Calculated properties

Q: What does HSE06 + SOC give for mobile electrons in AlCdSbTe (R3m)?
A: The S at carrier concentration 1e+18 cm⁻³ and T = 900 K is -480 μV K⁻¹, the S at carrier concentration 1e+19 cm⁻³ and T = 900 K is -309 μV K⁻¹ and the S at carrier concentration 1e+20 cm⁻³ and T = 900 K is -205 μV K⁻¹.

Task: estimate the HSE06 + SOC result for p-type carriers in BaSbO2Cl (Cmcm).
Answer: S at carrier concentration 1e+18 cm⁻³ and T = 900 K 768 μV K⁻¹, S at carrier concentration 1e+19 cm⁻³ and T = 900 K 570 μV K⁻¹, S at carrier concentration 1e+20 cm⁻³ and T = 900 K 372 μV K⁻¹ and S at carrier concentration 1e+21 cm⁻³ and T = 900 K 174 μV K⁻¹

Task: estimate the HSE06 + SOC result for mobile electrons in GaZnPS (R3m).
Answer: S at carrier concentration 1e+18 cm⁻³ and T = 900 K -644 μV K⁻¹, S at carrier concentration 1e+19 cm⁻³ and T = 900 K -446 μV K⁻¹, S at carrier concentration 1e+20 cm⁻³ and T = 900 K -258 μV K⁻¹ and S at carrier concentration 1e+21 cm⁻³ and T = 900 K -121 μV K⁻¹

Q: What does HSE06 + SOC give for p-type carriers in In2AgAsS2 (I-4m2)?
A: The S at carrier concentration 1e+18 cm⁻³ and T = 900 K is 428 μV K⁻¹, the S at carrier concentration 1e+19 cm⁻³ and T = 900 K is 485 μV K⁻¹, the S at carrier concentration 1e+20 cm⁻³ and T = 900 K is 296 μV K⁻¹ and the S at carrier concentration 1e+21 cm⁻³ and T = 900 K is 132 μV K⁻¹.

Task: estimate the HSE06 + SOC result for p-type carriers in clinopyroxene zinc metasilicate.
Answer: S at carrier concentration 1e+18 cm⁻³ and T = 900 K 864 μV K⁻¹, S at carrier concentration 1e+19 cm⁻³ and T = 900 K 666 μV K⁻¹, S at carrier concentration 1e+20 cm⁻³ and T = 900 K 468 μV K⁻¹ and S at carrier concentration 1e+21 cm⁻³ and T = 900 K 272 μV K⁻¹

Q: What does r²SCAN + SOC give for electrons in Ca3Ga2Ge4O14 (C2)?
A: The S at carrier concentration 1e+18 cm⁻³ and T = 900 K is -516 μV K⁻¹, the S at carrier concentration 1e+19 cm⁻³ and T = 900 K is -320 μV K⁻¹ and the S at carrier concentration 1e+20 cm⁻³ and T = 900 K is -142 μV K⁻¹.

Q: What does HSE06 + SOC give for electrons in AlB2-type HfB2 (P6/mmm)?
A: The S at carrier concentration 1e+18 cm⁻³ and T = 900 K is -29 μV K⁻¹, the S at carrier concentration 1e+19 cm⁻³ and T = 900 K is -29 μV K⁻¹, the S at carrier concentration 1e+20 cm⁻³ and T = 900 K is -29 μV K⁻¹ and the S at carrier concentration 1e+21 cm⁻³ and T = 900 K is -25 μV K⁻¹.

Task: estimate the HSE06 + SOC result for mobile electrons in Ba2GeO2S2 (P2_1/m).
Answer: S at carrier concentration 1e+18 cm⁻³ and T = 900 K -596 μV K⁻¹, S at carrier concentration 1e+19 cm⁻³ and T = 900 K -399 μV K⁻¹, S at carrier concentration 1e+20 cm⁻³ and T = 900 K -213 μV K⁻¹ and S at carrier concentration 1e+21 cm⁻³ and T = 900 K -89 μV K⁻¹

Q: What does r²SCAN + SOC give for mobile electrons in perovskite BiSrO3 (remark: The undoped crystal's own electrons and holes change the coefficient by 10 μV/K or more up to 10¹⁸ per cm³ at 600 K and up to 10¹⁹ at 900 K, and the second set's often at heavier doping and lower temperature too. Those values hang on the gap, and on giving electrons and holes the same relaxation time. r2SCAN usually makes a gap too narrow. HSE06 gives these bands a gap of 1.06 eV)?
A: The S at carrier concentration 1e+18 cm⁻³ and T = 900 K is -186 μV K⁻¹, the S at carrier concentration 1e+19 cm⁻³ and T = 900 K is -333 μV K⁻¹, the S at carrier concentration 1e+20 cm⁻³ and T = 900 K is -216 μV K⁻¹ and the S at carrier concentration 1e+21 cm⁻³ and T = 900 K is -97 μV K⁻¹.

Task: estimate the r²SCAN + SOC result for p-type carriers in wurtz-stannite GaCd2AgSe4 (remark: The undoped crystal's own electrons and holes change the coefficient by 10 μV/K or more up to 10¹⁸ per cm³ at 900 K, and the second set's often at heavier doping and lower temperature too. Those values hang on the gap, and on giving electrons and holes the same relaxation time. r2SCAN usually makes a gap too narrow. HSE06 gives these bands a gap of 1.46 eV).
Answer: S at carrier concentration 1e+18 cm⁻³ and T = 900 K 612 μV K⁻¹, S at carrier concentration 1e+19 cm⁻³ and T = 900 K 475 μV K⁻¹, S at carrier concentration 1e+20 cm⁻³ and T = 900 K 284 μV K⁻¹ and S at carrier concentration 1e+21 cm⁻³ and T = 900 K 124 μV K⁻¹

Task: estimate the HSE06 + SOC result for electrons in SnNb3S6 (P63/mcm).
Answer: S at carrier concentration 1e+18 cm⁻³ and T = 900 K 32 μV K⁻¹, S at carrier concentration 1e+19 cm⁻³ and T = 900 K 32 μV K⁻¹, S at carrier concentration 1e+20 cm⁻³ and T = 900 K 32 μV K⁻¹ and S at carrier concentration 1e+21 cm⁻³ and T = 900 K 41 μV K⁻¹

Q: What does r²SCAN + SOC give for mobile electrons in Rb3ScO6H6 (R-3c)?
A: The S at carrier concentration 1e+18 cm⁻³ and T = 900 K is -555 μV K⁻¹, the S at carrier concentration 1e+19 cm⁻³ and T = 900 K is -358 μV K⁻¹ and the S at carrier concentration 1e+20 cm⁻³ and T = 900 K is -174 μV K⁻¹.

Q: What does hybrid DFT (HSE06) give for mobile electrons in NaCl-type erbium monobismuthide?
A: The S at carrier concentration 1e+18 cm⁻³ and T = 900 K is -14 μV K⁻¹, the S at carrier concentration 1e+19 cm⁻³ and T = 900 K is -14 μV K⁻¹, the S at carrier concentration 1e+20 cm⁻³ and T = 900 K is -16 μV K⁻¹ and the S at carrier concentration 1e+21 cm⁻³ and T = 900 K is -25 μV K⁻¹.

Task: estimate the HSE06 + SOC result for holes in gamma-BaAlF5 (P21) (remark: The holes are so heavy that they may hop rather than move in bands, which the calculation assumes).
Answer: S at carrier concentration 1e+18 cm⁻³ and T = 900 K 912 μV K⁻¹, S at carrier concentration 1e+19 cm⁻³ and T = 900 K 713 μV K⁻¹, S at carrier concentration 1e+20 cm⁻³ and T = 900 K 515 μV K⁻¹ and S at carrier concentration 1e+21 cm⁻³ and T = 900 K 319 μV K⁻¹

Task: estimate the r²SCAN + SOC result for p-type carriers in WLu2O6 (P2/c) (remark: The holes are so heavy that they may hop rather than move in bands, which the calculation assumes).
Answer: S at carrier concentration 1e+18 cm⁻³ and T = 900 K 874 μV K⁻¹, S at carrier concentration 1e+19 cm⁻³ and T = 900 K 676 μV K⁻¹, S at carrier concentration 1e+20 cm⁻³ and T = 900 K 477 μV K⁻¹ and S at carrier concentration 1e+21 cm⁻³ and T = 900 K 279 μV K⁻¹

Q: What does r²SCAN + SOC give for holes in Ga2Se3 (I41md)?
A: The S at carrier concentration 1e+18 cm⁻³ and T = 900 K is 686 μV K⁻¹, the S at carrier concentration 1e+19 cm⁻³ and T = 900 K is 489 μV K⁻¹, the S at carrier concentration 1e+20 cm⁻³ and T = 900 K is 298 μV K⁻¹ and the S at carrier concentration 1e+21 cm⁻³ and T = 900 K is 134 μV K⁻¹.

Q: What does r²SCAN + SOC give for electrons in RhBr3 (C2/m) (remark: The undoped crystal's own electrons and holes change the coefficient by 10 μV/K or more up to 10¹⁸ per cm³ at 900 K, and the second set's often at heavier doping and lower temperature too. Those values hang on the gap, and on giving electrons and holes the same relaxation time. r2SCAN usually makes a gap too narrow. HSE06 gives these bands a gap of 2.49 eV)?
A: The S at carrier concentration 1e+18 cm⁻³ and T = 900 K is -790 μV K⁻¹, the S at carrier concentration 1e+19 cm⁻³ and T = 900 K is -624 μV K⁻¹, the S at carrier concentration 1e+20 cm⁻³ and T = 900 K is -426 μV K⁻¹ and the S at carrier concentration 1e+21 cm⁻³ and T = 900 K is -234 μV K⁻¹.

Q: What does r²SCAN + SOC give for p-type carriers in Sn2CdBeP4 (I-4)?
A: The S at carrier concentration 1e+18 cm⁻³ and T = 900 K is 657 μV K⁻¹, the S at carrier concentration 1e+19 cm⁻³ and T = 900 K is 467 μV K⁻¹, the S at carrier concentration 1e+20 cm⁻³ and T = 900 K is 278 μV K⁻¹ and the S at carrier concentration 1e+21 cm⁻³ and T = 900 K is 125 μV K⁻¹.

Task: estimate the r²SCAN + SOC result for mobile electrons in Zn5Rh8B4 (Cmmm) (remark: The undoped crystal's own electrons and holes change the coefficient by 10 μV/K or more up to 10²¹ per cm³ at 300 K, up to 10²¹ at 600 K and up to 10²¹ at 900 K, and the second set's often at heavier doping and lower temperature too. Those values, of which some even have their sign reversed, hang on the overlap, and on giving electrons and holes the same relaxation time. r2SCAN can close a real gap).
Answer: S at carrier concentration 1e+18 cm⁻³ and T = 900 K 9 μV K⁻¹, S at carrier concentration 1e+19 cm⁻³ and T = 900 K 9 μV K⁻¹, S at carrier concentration 1e+20 cm⁻³ and T = 900 K 9 μV K⁻¹ and S at carrier concentration 1e+21 cm⁻³ and T = 900 K 10 μV K⁻¹

Task: estimate the r²SCAN + SOC result for p-type carriers in barium carbonate (R3m).
Answer: S at carrier concentration 1e+18 cm⁻³ and T = 900 K 793 μV K⁻¹, S at carrier concentration 1e+19 cm⁻³ and T = 900 K 594 μV K⁻¹, S at carrier concentration 1e+20 cm⁻³ and T = 900 K 397 μV K⁻¹ and S at carrier concentration 1e+21 cm⁻³ and T = 900 K 205 μV K⁻¹

Task: estimate the r²SCAN + SOC result for p-type carriers in monoclinic arsenic(III) selenide (P2_1/c).
Answer: S at carrier concentration 1e+18 cm⁻³ and T = 900 K 694 μV K⁻¹, S at carrier concentration 1e+19 cm⁻³ and T = 900 K 498 μV K⁻¹, S at carrier concentration 1e+20 cm⁻³ and T = 900 K 302 μV K⁻¹ and S at carrier concentration 1e+21 cm⁻³ and T = 900 K 124 μV K⁻¹

Q: What does r²SCAN + SOC give for p-type carriers in SnRhCuS4 (Imma) (remark: The undoped crystal's own electrons and holes change the coefficient by 10 μV/K or more up to 10¹⁸ per cm³ at 600 K and up to 10¹⁹ at 900 K, and the second set's often at heavier doping and lower temperature too. Those values, of which some even have their sign reversed, hang on the gap, and on giving electrons and holes the same relaxation time. r2SCAN usually makes a gap too narrow. HSE06 gives these bands a gap of 1.55 eV)?
A: The S at carrier concentration 1e+18 cm⁻³ and T = 900 K is -224 μV K⁻¹, the S at carrier concentration 1e+19 cm⁻³ and T = 900 K is 447 μV K⁻¹, the S at carrier concentration 1e+20 cm⁻³ and T = 900 K is 378 μV K⁻¹ and the S at carrier concentration 1e+21 cm⁻³ and T = 900 K is 199 μV K⁻¹.

Q: What does HSE06 + SOC give for mobile electrons in tetragonal yttrium oxide fluoride?
A: The S at carrier concentration 1e+18 cm⁻³ and T = 900 K is -705 μV K⁻¹, the S at carrier concentration 1e+19 cm⁻³ and T = 900 K is -509 μV K⁻¹, the S at carrier concentration 1e+20 cm⁻³ and T = 900 K is -327 μV K⁻¹ and the S at carrier concentration 1e+21 cm⁻³ and T = 900 K is -192 μV K⁻¹.

Task: estimate the HSE06 + SOC result for mobile electrons in CdSiAsP (Cc).
Answer: S at carrier concentration 1e+18 cm⁻³ and T = 900 K -563 μV K⁻¹, S at carrier concentration 1e+19 cm⁻³ and T = 900 K -369 μV K⁻¹, S at carrier concentration 1e+20 cm⁻³ and T = 900 K -212 μV K⁻¹ and S at carrier concentration 1e+21 cm⁻³ and T = 900 K -111 μV K⁻¹

Q: What does HSE06 + SOC give for mobile electrons in Zn2Ag2TeO6 (C2/m)?
A: The S at carrier concentration 1e+18 cm⁻³ and T = 900 K is -529 μV K⁻¹, the S at carrier concentration 1e+19 cm⁻³ and T = 900 K is -332 μV K⁻¹ and the S at carrier concentration 1e+20 cm⁻³ and T = 900 K is -152 μV K⁻¹.

Task: estimate the r²SCAN + SOC result for p-type carriers in tetrapotassium orthosilicate (P2_1/c) (remark: The holes are so heavy that they may hop rather than move in bands, which the calculation assumes).
Answer: S at carrier concentration 1e+18 cm⁻³ and T = 900 K 852 μV K⁻¹, S at carrier concentration 1e+19 cm⁻³ and T = 900 K 654 μV K⁻¹, S at carrier concentration 1e+20 cm⁻³ and T = 900 K 456 μV K⁻¹ and S at carrier concentration 1e+21 cm⁻³ and T = 900 K 256 μV K⁻¹

Q: What does r²SCAN + SOC give for mobile electrons in AlK3O3 (C2/m)?
A: The S at carrier concentration 1e+18 cm⁻³ and T = 900 K is -537 μV K⁻¹, the S at carrier concentration 1e+19 cm⁻³ and T = 900 K is -341 μV K⁻¹ and the S at carrier concentration 1e+20 cm⁻³ and T = 900 K is -158 μV K⁻¹.

Task: estimate the HSE06 + SOC result for mobile electrons in Ti2CaO5 (Pmmn).
Answer: S at carrier concentration 1e+18 cm⁻³ and T = 900 K -704 μV K⁻¹, S at carrier concentration 1e+19 cm⁻³ and T = 900 K -505 μV K⁻¹, S at carrier concentration 1e+20 cm⁻³ and T = 900 K -308 μV K⁻¹ and S at carrier concentration 1e+21 cm⁻³ and T = 900 K -118 μV K⁻¹

Task: estimate the r²SCAN + SOC result for mobile electrons in B20 rhodium monogermanide (P2_13) (remark: The undoped crystal's own electrons and holes change the coefficient by 10 μV/K or more up to 10²¹ per cm³ at 300 K, up to 10²¹ at 600 K and up to 10²¹ at 900 K, and the second set's often at heavier doping and lower temperature too. Those values, of which some even have their sign reversed, hang on the overlap, and on giving electrons and holes the same relaxation time. HSE06 gives these bands no gap).
Answer: S at carrier concentration 1e+18 cm⁻³ and T = 900 K 19 μV K⁻¹, S at carrier concentration 1e+19 cm⁻³ and T = 900 K 19 μV K⁻¹, S at carrier concentration 1e+20 cm⁻³ and T = 900 K 15 μV K⁻¹ and S at carrier concentration 1e+21 cm⁻³ and T = 900 K -28 μV K⁻¹

Task: estimate the HSE06 + SOC result for mobile electrons in NASICON-type PbTi4P6O24 (remark: The electrons are so heavy that they may hop rather than move in bands, which the calculation assumes).
Answer: S at carrier concentration 1e+18 cm⁻³ and T = 900 K -909 μV K⁻¹, S at carrier concentration 1e+19 cm⁻³ and T = 900 K -710 μV K⁻¹, S at carrier concentration 1e+20 cm⁻³ and T = 900 K -512 μV K⁻¹ and S at carrier concentration 1e+21 cm⁻³ and T = 900 K -313 μV K⁻¹

Q: What does r²SCAN + SOC give for mobile electrons in Ca2GeSiN4 (I-4)?
A: The S at carrier concentration 1e+18 cm⁻³ and T = 900 K is -753 μV K⁻¹, the S at carrier concentration 1e+19 cm⁻³ and T = 900 K is -556 μV K⁻¹, the S at carrier concentration 1e+20 cm⁻³ and T = 900 K is -366 μV K⁻¹ and the S at carrier concentration 1e+21 cm⁻³ and T = 900 K is -205 μV K⁻¹.

Q: What does r²SCAN + SOC give for p-type carriers in TaLa3O7 (P-1) (remark: The holes are so heavy that they may hop rather than move in bands, which the calculation assumes)?
A: The S at carrier concentration 1e+18 cm⁻³ and T = 900 K is 856 μV K⁻¹, the S at carrier concentration 1e+19 cm⁻³ and T = 900 K is 658 μV K⁻¹, the S at carrier concentration 1e+20 cm⁻³ and T = 900 K is 460 μV K⁻¹ and the S at carrier concentration 1e+21 cm⁻³ and T = 900 K is 261 μV K⁻¹.